First-principles data

| formula | functional | energy relative to the R3m phase [meV/atom] |
|---|---|---|
| 3C-carborundum | AM05 | 0.24 |